Simulation summary

We ran TASK on r²SCAN geometries on 3C-SiC:N (F-43m, 0.926% of Si sites, [N] = 4.5×10²⁰ cm⁻³) (periodic doping, neutral charge state, lattice vectors held at pristine r2SCAN values, 3m symmetry at the dopant, SOC off) (remark: not checked against measurements) and found that its E_V(doped) − E_V(undoped) with the host cores aligned is 0.005 eV, its spectral weight retained by the valence band edge is 86 %, its atom-projected weight of N at the valence band edge E_V is 0.9 %, its difference in valence band edge energy between spin channels (minority minus majority) is -0.069 eV, its doping-induced conduction band edge shift (aligned at the host cores) is 0.033 eV and its remaining spectral weight at the bottom of the conduction band is 94 %.
When an O atom (bonded to 1 In and 3 Zn at 1.89 to 2.15 Å) in amorphous In-Ga-Zn-O (In:Ga:Zn = 3:1:2) (pristine structure from quench run 1) is calculated with LAK on r²SCAN geometries (remark: such values missed their lab check; a learned potential made the glass), the ¹⁷O C_Q is -0.37 MHz.
When tBuOH adsorbed on Ru(0001), with a full layer of H in fcc hollows (coverage 0.99 per nm², intact) is calculated with r²SCAN+rVV10, the slab deformation energy is 0.01 eV, the adsorbate contribution to the deformation energy is 0.00 eV, the adsorbate-surface interaction energy relative to the deformed fragments is -0.45 eV and the nonlocal correlation contribution to the adsorption energy (dispersion) is -0.33 eV.
We ran HSE06 hybrid DFT on Zn on Si's site in zinc-blende GeSi in F-43m (with the pure elements as reservoirs) (remark: not checked against measurements) and found that its midgap formation energy is 1.31 eV, its stable charge state q at midgap E_F is -1 e, its defect formation energy ΔH_D,q (q = 0, E_F = E_V) is 1.55 eV, its defect formation energy ΔH_D,q (q = -1, E_F = E_V) is 1.86 eV and its defect formation energy ΔH_D,q (q = -2, E_F = E_V) is 2.45 eV.